DFT results

monoclinic Sn4Ge2S3Te3 (P2/m) by vdW-DF2 => ΔE_f -0.29 eV/atom
orthorhombic C2Cl6Br5SeTa (Cmc21) by r2SCAN+rVV10 (remark: doubtful: it includes the strain energy of another functional's geometry) => ΔE_f -0.59 eV/atom
orthorhombic Sc2SnSb (Cmcm) by LDA (remark: doubtful: it includes the strain energy of another functional's geometry) => ΔE_f -0.84 eV/atom
trigonal ordered Mg0.25Zn0.75Te (P3m1) by r2SCAN+D4 => ΔE_f -0.66 eV/atom
trigonal Y9In3O2 (P-3m1) by MACE-MPA-0 (machine-learned potential) => ΔE_f -1.13 eV/atom
orthorhombic SrNiPb2 (Cmcm) by GGA-PBEsol => ΔE_f -0.28 eV/atom
tetragonal Nb5Mo (P4/mmm) by HSE (remark: doubtful: it includes the strain energy of another functional's geometry) => ΔE_f -0.05 eV/atom
monoclinic Au5Al2 (C2/c) by WC (remark: doubtful: it includes the strain energy of another functional's geometry) => ΔE_f -0.29 eV/atom